{"formula": "Bi1 Ge1 Te3", "sg": "R-3", "xc": "HSE", "computed band gap E_g [eV]": 0.61}
{"formula": "CoC5H5O4NS·3H2O", "sg": "P21", "xc": "r2SCAN+rVV10", "E_f [eV/atom]": -0.73}
{"formula": "YIr3B2", "sg": "P6/mmm", "xc": "r²SCAN", "crystallographic density D_x [g cm⁻³]": 14.23, "E_compound − E_competing phases [meV/atom]": 13, "cohesive energy [eV/atom]": 7.07, "total DOS at the Fermi energy [per eV per atom]": 0.30}
{"formula": "Bi4 O17 Sr8", "sg": "Cm", "xc": "derived from DFT (r2SCAN)", "starting DFT (r2SCAN) gap for G0W0 [eV]": 1.35}
{"formula": "Ag3ZrF7", "sg": "Cm", "xc": "r2SCANh", "computed E_g (direct) [eV]": 3.21, "crystallographic density D_x [g cm⁻³]": 5.64, "E_compound − E_competing phases [meV/atom]": 16}
{"formula": "Au3 Pd7", "sg": "C2/m", "case": "(11-2) surface plane", "xc": "r²SCAN", "work function [eV]": 5.29}
{"formula": "nickelskutterudite (NiAs3)", "sg": "Im-3", "xc": "r2SCAN+rVV10", "modulus of rigidity (G) [GPa]": 59, "E [GPa]": 149}
{"formula": "N1 Sb1 Ti3", "sg": "Pm-3m", "xc": "r²SCAN", "average volume per atom [Å^3/atom]": 14.8}
{"formula": "LuNiC2", "sg": "Amm2", "xc": "r²SCAN", "crystallographic density D_x [g cm⁻³]": 9.37, "E_compound − E_competing phases [meV/atom]": -43, "cohesive energy [eV/atom]": 6.47, "total DOS at the Fermi energy [per eV per atom]": 0.22}
{"formula": "La1 O6 Ru1 Sr1 Zn1", "sg": "Pc", "xc": "r²SCAN", "energy gain of the most stable altermagnetic configuration over the lowest non-altermagnetic one [meV per magnetic atom]": -2.0}
{"formula": "Be2 Te3 Zn1", "sg": "Cc", "xc": "HSE06+D3", "E_f [eV/atom]": -0.47}
{"formula": "Cd3Te2Se", "sg": "Cc", "xc": "r2SCAN+rVV10", "net magnetic moment μ [μB per atom]": 0.00}
{"formula": "ordered Pd2Sn0.5Si0.5", "sg": "Pnma", "xc": "r2SCAN+rVV10", "E_f [eV/atom]": -0.64}
{"formula": "orthorhombic MnNiGe", "sg": "Pnma", "xc": "r²SCAN", "bulk elastic modulus [GPa]": 119}
{"formula": "Mn1 Se6 Ti3", "sg": "R-3", "xc": "r²SCAN", "bulk elastic modulus [GPa]": 51}
{"formula": "Mn3 Pt5", "sg": "Cmmm", "case": "(110) surface plane", "xc": "r²SCAN", "work function [eV]": 4.37}
{"formula": "NaMnSi2O6", "sg": "C2/c", "xc": "r2SCAN+U", "E_f [eV/atom]": -2.73}
{"formula": "Al1 Ca2 Na5 O16 P4", "sg": "Cc", "case": "(100) surface plane", "xc": "r²SCAN", "remark": "perhaps lowered by a distortion", "surface energy [J/m2]": 0.80}
{"formula": "As1 Ga1 Se3", "sg": "Cmc21", "xc": "rev-vdW-DF2", "net magnetic moment μ [μB per atom]": 0.00}
{"formula": "BaSO4 (barium sulfate)", "sg": "I41/amd", "xc": "AFQMC on cohesion (against r2SCAN)", "cohesive energy correction ΔE_coh from AFQMC [eV/atom]": -0.06}
{"formula": "weberite-type Na2Te2O7", "xc": "r2SCAN0", "average volume per atom [Å^3/atom]": 12.1}
{"formula": "Cr10 O15 Sr1", "sg": "Cmce", "xc": "r2SCAN+U", "bulk elastic modulus [GPa]": 174}
{"formula": "Al1 H1 Si1 Sr1", "sg": "P3m1", "xc": "r²SCAN", "E_f [eV/atom]": -0.53}
{"formula": "MnCo2Ga3", "sg": "P4/mmm", "xc": "r2SCAN, under hydrostatic pressure", "bulk modulus under hydrostatic pressure [GPa]": 128}
{"formula": "half-Heusler LiMgSb", "xc": "r2SCAN+rVV10", "reaction energy for Sb(s) loss [eV per Sb atom]": 1.62}
{"formula": "BI3 (boron triiodide)", "sg": "P63/m", "case": "(10-10) surface plane", "xc": "r2SCAN+rVV10", "surface energy [J/m2]": 0.13}
{"formula": "Co4 Fe3 Ge1", "sg": "P4/mmm", "xc": "r²SCAN", "crystallographic density D_x [g cm⁻³]": 8.56, "E_compound − E_competing phases [meV/atom]": 6, "cohesive energy [eV/atom]": 4.80, "total DOS at the Fermi energy [per eV per atom]": 0.24}
{"formula": "CuNb2CS2", "sg": "P3m1", "xc": "derived from the RPA on formation and cohesion (on r2SCAN's orbitals)", "RPA heat of formation per unit mass [kJ/g]": 1.506}
{"formula": "Ga1 In1 S2 Te1", "sg": "Cmc21", "xc": "AMSET (on r2SCAN's bands)", "electron mobility in the cell [cm2/V·s]": 96.9, "hole mobility in the cell [cm2/V·s]": 26.5}
{"formula": "H1 Si1", "sg": "P-3m1", "xc": "r2SCAN+rVV10", "net magnetic moment μ [μB per atom]": 0.00}
{"formula": "CsCl-type TiCo", "case": "ISPIN = 1", "xc": "r²SCAN", "crystallographic density D_x [g cm⁻³]": 6.90, "cohesive energy [eV/atom]": 4.95, "total DOS at the Fermi energy [per eV per atom]": 1.413}
{"formula": "Fe2 K1 S3", "sg": "Cmcm", "xc": "r²SCAN", "modulus of rigidity (G) [GPa]": 11, "E [GPa]": 29}